Within DFT-PBEsol, MgSc2SnO6 (Imm2) is found to have a formation enthalpy of -2.75 eV/atom.

monoclinic PdPtBr4 (Pc, #7) was studied in DFT-PBE (remark: doubtful: it includes the strain energy of another functional's geometry), where its formation enthalpy equals -0.35 eV/atom.

monoclinic Zr5CN4 (C2/m, #12) was studied in DFT (LDA) (remark: doubtful: it includes the strain energy of another functional's geometry), where its formation enthalpy equals -2.16 eV/atom.

Within revPBE, MgZn5S3Se3 (P3m1) (remark: doubtful: it includes the strain energy of another functional's geometry) is found to have a formation enthalpy of -0.81 eV/atom.

Within DFT-PBEsol, monoclinic ZrW2MoN4 (P2/m, #10) is found to have a formation enthalpy of -0.77 eV/atom.

Within DFT (LDA), monoclinic Na2GaAlO4 (C2/m, #12) (remark: doubtful: it includes the strain energy of another functional's geometry) is found to have a formation enthalpy of -2.51 eV/atom.

rhombohedral MgZnHf2O6 (R3, #146) was studied in DFT-PBEsol, where its formation enthalpy equals -2.99 eV/atom.

NbTaCSi (Pmm2) was studied in DFT-PBE, where its formation enthalpy equals -0.21 eV/atom.

Within LAK, hexagonal Ta3AlC2 (P63/mmc, #194) (remark: doubtful: it includes the strain energy of another functional's geometry) is found to have a formation enthalpy of -0.64 eV/atom.

MnFe2Pd3 (P2/m) was studied in DFT-PBEsol (remark: doubtful: it includes the strain energy of another functional's geometry), where its formation enthalpy equals -0.02 eV/atom.

Within DFT-PBE, defect chalcopyrite HgIn2Se4 is found to have a formation enthalpy of -0.56 eV/atom.

Li4CaCdSn2 (R-3m) was studied in DFT-PBE, where its formation enthalpy equals -0.39 eV/atom.

Within DFT-PBEsol, orthorhombic Cd2HgF6 (Immm, #71) is found to have a formation enthalpy of -2.23 eV/atom.

monoclinic Ga7AlP3As5 (Cm, #8) was studied in DFT-PBE, where its formation enthalpy equals -0.38 eV/atom.

CuPt-ordered InAs0.5Sb0.5 (R3m, #160) was studied in DFT (LDA), where its formation enthalpy equals -0.13 eV/atom.

tetragonal AgCuSn (I4/mmm, #139) was studied in DFT-PBEsol, where its formation enthalpy equals 0.01 eV/atom.